Crystal  Symmetry  Case  Method  Remark  Result
Li2CsCl2I  P21/m  -  GW (G0W0@r2SCAN)  -  calculated band gap 7.49 eV
AuRu2Ti3  P4/mmm  -  DFT (PBEsol)  -  density of states within about 0.2 eV of the Fermi level 0.805 states/eV per atom; shear modulus (Hill average) 69.34 GPa; Young's modulus (Hill average) 186.2 GPa; elastic constant C11 330.9 GPa; elastic constant C12 112.8 GPa; elastic constant C13 169.2 GPa
AuPt  P63/mmc  -  r2SCAN meta-GGA  -  volume 16.3 Å³/atom
orthorhombic perovskite lanthanum scandate  -  (001) in-plane biaxial strain of -0.8%  r2SCAN meta-GGA  -  longest distance from Sc to its first shell of neighbours 2.106 Å; strain normal to the (001) plane 0.648 %
Lu4S4TeSe  C2/m  -  HISS  -  volume 27.2 Å³/atom
Al2Au2SSe3  C2  -  DFT (PBEsol)  -  density 6.642 g/cm³; mean distance to the nearest neighbour 2.375 Å; lattice constant a 11.68 Å; mean distance from Al to its 4 nearest neighbours 2.398 Å
GaY2  I4/mmm  -  DFT (PBEsol)  -  elastic constant C13 47.80 GPa; elastic constant C33 84.25 GPa; elastic constant C44 47.01 GPa; Drude plasma energy (mean over directions) 3.063 eV; Drude plasma energy (in the basal plane) 3.490 eV; Drude plasma energy (along c) 1.946 eV
Y2LaCs3S6  Cm  -  r2SCAN meta-GGA  doubtful  electron effective mass 0.61 m_e